[r2SCAN] orthorhombic Nb₄Ir₃Rh (Pmmm, #47), neutral B in an interstitial position (Bᵢ), simulation box of 32 atoms: DOS within ~0.4 eV of E_F = 0.707 states/eV per atom
[r2SCAN] monoclinic W₂Nb₂V₃CrC₆ (Pm, #6): density ρ = 9.263 g/cm^3, mean nearest-neighbor separation = 2.066 angstrom, lattice constant a = 5.164 angstrom, cell length b = 2.977 angstrom, c lattice constant = 9.824 angstrom, lattice parameter β (conventional cell) = 99.71 deg
[r2SCAN+rVV10] tetragonal MgLaPd₂Al (P4/nmm, #129), (100) surface plane, thickness t = 12.8 Å: surface energy σ = 1.25 J m-2
[r2SCAN+SOC] trigonal W₂Mo₄C₅Si (P3m1, #156), Sb dopant on a Si site (Sb_Si), sublattice concentration 1/4 (remark: doubtful: it includes the strain energy of another functional's geometry): ΔE_sub = 2.51 eV
[optPBE-vdW] hexagonal Sc₂GeN (P6₃/mmc, #194), (112̄0) surface plane, thickness t = 8.0 Å (remark: doubtful: it includes the strain energy of another functional's geometry): surface energy σ = 1.66 J m-2
[HSE06] monoclinic Mg₃Cd₄S₆Se (Cm, #8), Bi dopant on a S site (Bi_S) (site 2 of 6), sublattice concentration 1/12 (remark: doubtful: it includes the strain energy of another functional's geometry): ΔE_sub = 3.94 eV
[LDA] trigonal In₆P₂As₃Sb (P3m1, #156), N dopant on a P site (N_P) (site 1 of 2), sublattice concentration 1/6: DOS within ~0.4 eV of E_F = 0.472 states/eV per atom
[WC] orthorhombic NaCu₃ZrTe₂S₂ (Cmm2, #35): directionally averaged hole effective mass (harmonic mean) = 0.506 m_e